{"formula": "Cu3Mn4LuO12", "sg": "Im-3", "xc": "r²SCAN", "theoretical energy gap [eV]": 0.00}
{"formula": "CoRu4Zr5", "sg": "P4/mmm", "case": "at p = 6 GPa", "xc": "MS0", "remark": "doubtful", "density of electronic states g(E) within roughly 0.2 eV on either side of the Fermi level [states/eV per atom]": 0.381}